* hydroxylated cubic bixbyite Y2O3(111) (3.1 bridging OH/nm²), F atom (in C2F3O2; bonded to C; one of 2 alike) of the adsorbed product of the step OH* + CF3COOH → O2CCF3* + H2O, coverage 0.52 per nm²: r2SCAN+rVV10 (remark: the product may have lower forms) bond length F-C 1.33 Å, height above the adsorbate-free surface's top heavy atom 2.7 Å
* bare, distorted (100) surface of cubic TaN, F atom (in CF2; bonded to C; one of 2 alike) of reacted CF3 (split into CF2 (on Ta) and F (on Ta)), coverage 0.65 per nm²: r2SCAN+rVV10 (remark: the thin slab distorts; the surface is metastable, as it has a lower form; other products may be lower) bond length F-C 1.38 Å, height above the adsorbate-free surface's top heavy atom 2.3 Å